First-principles data

1. OH-terminated α-cristobalite SiO2(101) (4.9 single silanols/nm²), etch step (*O)SiF3 + HF(g) + H2O(g) → *OH + H2O(g) + SiF4(g) (HF breaking the last Si-O back bond, with H2O as the proton's relay; once the site has reacted with 2 HF), 1.63 nm² cell: ωB97M-V//r²SCAN+rVV10 (remark: r2SCAN+rVV10 missed its lab check on barriers) activation energy from an intermediate 0.88 eV, transition-state energy relative to the separated reactants -0.30 eV, barrier for the reverse step, starting from the adsorbed products 0.71 eV, E_a,overall (largest rise from any state to a later one, incl. desorption) 1.12 eV